{"compound": "Sc₂O₃", "space_group": "No. 167", "method": "HSE06", "density [g/cm3]": 3.938, "mean NN distance [Å]": 2.064, "length of lattice vector a [Å]": 5.325, "lattice constant c [Å]": 14.21, "shortest Sc nearest-neighbor distance [Å]": 2.064, "measured": "Sc2O3 (Ia-3): density 3.864 g/cm³ (powder, given as specific gravity)"}
{"compound": "Sr₂SnZr₃O₉", "space_group": "No. 123", "method": "r2SCAN", "formation enthalpy [eV atom⁻¹]": -3.24}
{"compound": "Ti₂NbS₃Te₃", "space_group": "No. 156", "system": "at the lattice parameters of Hf₂NbS₃Te₃", "method": "r²SCAN+D3(BJ)", "mean NN distance [Å]": 2.622, "average Ti-site bond length (6 nearest neighbors) [Å]": 2.624}
{"compound": "In₃Ga₂As₂Sb₃", "space_group": "No. 160", "method": "PBEsol", "formation enthalpy [eV atom⁻¹]": -0.07}
{"compound": "Na₃PSe₄", "space_group": "No. 31", "method": "LDA", "calculated band-gap energy [eV]": 1.71}
{"compound": "In₄AlPSb₄", "space_group": "No. 160", "method": "HSE06", "formation enthalpy [eV atom⁻¹]": -0.20}
{"compound": "pyrochlore-type In₂Si₂O₇", "system": "(001) biaxial strain, ε = +1%", "method": "HSE06", "calculated band-gap energy [eV]": 3.63}
{"compound": "GaAlPSb", "space_group": "No. 26", "method": "PET-OMat-S (machine-learned potential)", "remark": "without LO-TO splitting", "top zone-centre optical mode [cm-1]": 413}
{"compound": "MnSe₂", "space_group": "No. 164", "method": "rev-vdW-DF2", "density [g/cm3]": 5.919, "mean NN distance [Å]": 2.460, "length of lattice vector a [Å]": 3.482, "lattice constant c [Å]": 5.686, "average Se-site bond length (3 nearest neighbors) [Å]": 2.460}
{"compound": "MgGa₂HfO₆", "space_group": "No. 146", "method": "PBEsol", "threshold energy for strong absorption (10 per micrometer) [eV]": 4.536, "optical reflectance for 589 nm light [%]": 13.24, "index of refraction n for 589 nm light": 2.144, "optical constant k at λ = 589 nm": 0.000, "index of refraction n for 193 nm light": 2.547, "optical constant k at λ = 193 nm": 1.029}
{"compound": "Ag₂Li₂TiS₄", "space_group": "No. 121", "system": "uniaxial [001] strain of -1%", "method": "TASK", "calculated band-gap energy [eV]": 2.50}
{"compound": "HfTiSi₂O₈", "space_group": "No. 143", "method": "r2SCAN", "formation enthalpy [eV atom⁻¹]": -3.21}